| formula | space group | system | functional | result |
|---|---|---|---|---|
| Sr2PbTiO6 | P2_1/c | (112) slab | r²SCAN | surface energy 1.1 J/m² |
| Zn4Sn2SeS3Cl8 | Pm | - | HSE06 | calculated band gap 1.9 eV |